- hydroxylated α-Al2O3 (0001) facet with bridge-bonded OH at a surface concentration of 15.3/nm², intact adsorbed Zr(NMe2)4, adsorbed at a surface density of 0.73 × 10¹⁴ per cm²: r²SCAN on r²SCAN+rVV10 geometries change in vacuum level on adsorption (after minus before) 0.31 eV
- α-quartz SiO2 (P3221), C on Si's site next to C on Si's site, charge +1, C1 symmetry, local vibrational mode: the highest of 5, mainly a stretch of O-C: PBEsol at r²SCAN's lattice (remark: its lab check passed, but had no case like this) harmonic vibrational wavenumber 1723 cm^-1